Calculated properties

Ag2MgSe4Te (space group Imma, #74), Imma ordering, 62% unlike pairs by SCAN+rVV10 (remark: doubtful: it includes the strain energy of another functional's geometry) -> energy relative to the Imma order with 46% unlike pairs 9.127 meV/atom